## CuNiRuTa in Pmmm, orthorhombic, Pd_Cu, 1 out of 8
PBEsol results
DOS within ~0.4 eV of EF: 0.314 states/eV per atom

## Sn₄S₆SeTe in P3m1, trigonal, Sb_Sn (site 4 of 4), 1 out of 16
LDA results
DOS within ~0.4 eV of EF: 0.176 states/eV per atom